Simulation summary

According to r²SCAN+rVV10//rev-vdW-DF2, the surface reaction NH3* → NH2* + H* over Mo(110) in the presence of 2.3 adsorbed acac groups per nm² (1.75 nm² cell, acac: acetylacetonate) (remark: the same calculation in rev-vdW-DF2 missed its lab check on clean surfaces' barriers; the layer rearranges into a lower form than its reference; the layer has a lower arrangement that the search missed) has a reverse activation barrier from the separately adsorbed products of 1.59 eV.